{"compound": "Y2O3 glass", "system": "reaction Y-O + HCl → Y-Cl + H-O of one molecule with one Y-O bond, for one 2.19 Å Y–O bond chosen for its low-energy transition state, attacked Y coordinated by 6 O, leaving O by 3 Y, Y–O–Y angles 113° and 124° to that bond", "method": "r2SCAN on r2SCAN+rVV10 geometries", "remark": "the same calculation in r2SCAN+rVV10 missed its lab check on reaction energies; a learned potential made the glass; other bonds change too; the search is unsure in glasses with a metal; the molecule falls apart with no barrier; the attacked bond doesn't fully break", "reaction energy ΔE referenced to the isolated molecule and the bare glass, negative if favorable [eV]": -0.88}
{"compound": "product-side complex in the gas-phase protolytic ligand exchange InCl2F + HCl → InCl3 + HF", "system": "spin singlet", "method": "ωB97X-D3(BJ)", "hydrogen–fluorine distance for the bond that the reaction forms [Å]": 0.95, "H-F MBO (bond formed on reaction)": 0.89}
{"compound": "(100)-oriented orthorhombic Hf0.5Zr0.5O2 on amorphous SiO2", "system": "Si atom (bonded to 4 O at 1.57 to 1.68 Å; 2.8 Å from the defect's centre; 1.0 Å into the amorphous SiO2 from the interface) at an O vacancy with added F (charge +1; 0.4 Å into the orthorhombic Hf0.5Zr0.5O2 from the interface) in a stack", "method": "HSE06 ΔSCF", "remark": "atoms' shifts narrowly missed their lab check; one small model of the interface; the alloy is an ordered stand-in; the frozen core made Si's shifts 12% too large in test molecules", "Si 2p CLS vs. mean BE inside defect-free a-SiO2 [eV]": 0.46}
{"compound": "α-cristobalite SiO2(101) with 4.9 single silanols per nm²", "system": "reaction O-SiHCl2* + H2O → O-SiHCl(OH)* + HCl (co-reactant's ligand exchange; following O-H* + SiHCl3 → O-SiHCl2* + HCl; the grafted Si is bonded to one O of the surface), 1.63 nm² cell", "method": "transition-state theory on rev-vdW-DF2//r2SCAN+rVV10", "remark": "r2SCAN+rVV10 missed its lab check on barriers", "decadic logarithm of the rate per available site in 1/s, from the gas phase over the barrier, at 1 Torr and 100 °C": 2.1, "decadic logarithm of the rate per available site in 1/s, from the gas phase over the barrier, at 1 Torr and 200 °C": 2.0, "decadic logarithm of the rate per available site in 1/s, from the gas phase over the barrier, at 1 Torr and 300 °C": 2.0, "decadic logarithm of the rate per available site in 1/s, from the gas phase over the barrier, at 1 Torr and 400 °C": 2.0, "log10 of the surface reaction rate constant in s⁻¹, starting from the adsorbed state, at 100 °C": 5.5, "log10 of the surface reaction rate constant in s⁻¹, starting from the adsorbed state, at 200 °C": 6.9}